{"formula": "monoclinic Sc2Zr4In3C3", "sg": "C2/c", "xc": "r2SCAN meta-GGA", "nearest neighbours (Zr–C) [Å]": 2.28, "nearest neighbours (Sc–C) [Å]": 2.32, "nearest neighbours (Zr–In) [Å]": 3.18}
{"formula": "rhombohedral NaInCl3", "sg": "R3", "xc": "r2SCAN+rVV10", "mean Bader charge (Na) [e]": 0.89, "mean Bader charge (In) [e]": 1.28, "mean Bader charge (Cl) [e]": -0.72}
{"formula": "monoclinic C10H20Cl2N2O2Si2", "sg": "P21/c", "xc": "r2SCAN+rVV10", "electron mass (along b) [m_e]": 5.6, "electron mass (at 11° from the normal to the bc plane) [m_e]": 47}
{"formula": "Rh2VSn", "sg": "I4/mmm", "xc": "r2SCAN meta-GGA", "unscreened plasma energy of free electrons [eV]": 1.65, "least unscreened plasma energy over polarisations [eV]": 1.39, "sunlight absorbed by an opaque piece [%]": 43, "daylight through a 10 nm film [%]": 23, "mean interband ε2 from 800 to 2500 nm": 41}
{"formula": "rhombohedral K3Na3PuI8", "sg": "R-3m", "xc": "r2SCAN+U", "band centre from the valence band top (filled shells, I 5p) [eV]": -4.18}
{"formula": "tetragonal La2ScMgO", "sg": "P4/mmm", "xc": "r2SCAN meta-GGA", "reflectance (450 nm) [%]": 52, "reflectance (550 nm) [%]": 57, "reflectance (633 nm) [%]": 60, "reflectance (650 nm) [%]": 59}
{"formula": "rhombohedral NaNbF6", "sg": "R-3", "xc": "r2SCAN meta-GGA", "electron density of states mass [m_e]": 42, "effective density of conduction states at 300 K [per cm³]": 6.7e+21, "distance to the next conduction band [eV]": 0.00, "hole mass [m_e]": 14, "hole density of states mass [m_e]": 27, "effective density of valence states at 300 K [per cm³]": 3.4e+21}
{"formula": "Sc2Ru2Ga", "sg": "Immm", "xc": "r2SCAN meta-GGA", "quadrupole coupling size (Ru) [MHz]": 101, "highest NQR line (Ru) [MHz]": 29.9, "field gradient Vzz (Ga) [×10²¹ V/m²]": 14.2, "field gradient's asymmetry (Ga)": 0.61, "quadrupole coupling size (Ga) [MHz]": 58.6, "highest NQR line (Ga) [MHz]": 31.1}
{"formula": "monoclinic La3AgMn4O12", "sg": "P2", "xc": "r2SCAN+U", "electrons per atom (filled shells, Mn 3d)": 4.8, "band centre from the Fermi level (filled shells, Mn 3d) [eV]": -4.49, "electrons per atom (filled shells, O 2p)": 4.9, "band centre from the Fermi level (filled shells, O 2p) [eV]": -3.60}
{"formula": "tetragonal La2FeRuAs2O2", "sg": "P-4m2", "xc": "r2SCAN meta-GGA", "largest spin moment within a sphere [μB]": 2.70}
{"formula": "Pu3O5N", "sg": "C2/c", "xc": "r2SCAN meta-GGA", "volume [Å³/atom]": 13}
{"formula": "trigonal Li2BaMnV2O8", "sg": "P-3", "xc": "HSE06 hybrid DFT", "calculated band gap [eV]": 3.7}